## ZrPtSi (space group Pnma), r2SCAN structure, axes b < a < c
r2SCAN with spin–orbit coupling + Boltzmann transport with a constant relaxation time results
remark: the same calculation in r2SCAN missed its lab check on Hall coefficients for a constant mean free path; its Fermi surface is small, so slight doping could change this greatly; the mean Hall coefficient's sign depends on the scattering that is assumed
ordinary low-field Hall coefficient R$_H$ for B ∥ a at 295 K (negative for electrons): -195 ×10⁻¹⁰ m³/C
ordinary Hall coefficient for B ∥ b and ω$_{cτ}$ ≪ 1 at 295 K (R$_H$ < 0 for electrons): 48.9 ×10⁻¹⁰ m³/C
ordinary part of the weak-field Hall coefficient at 295 K for H//c (R$_H$ < 0 if electron-like): 46.4 ×10⁻¹⁰ m³/C
ordinary R$_H$ at 295 K (low-field limit, directional average, negative if electron-like): -33.2 ×10⁻¹⁰ m³/C

## Rh(CH$_3$C(O)CHC(CH$_2$)O)* → Rh* + CH$_3$C(O)CHC(CH$_2$)O* on Rh(211)
optB88-vdW//rev-vdW-DF2 results
remark: this method puts whole depositions too far uphill
reaction energy with each species adsorbed separately: 0.37 eV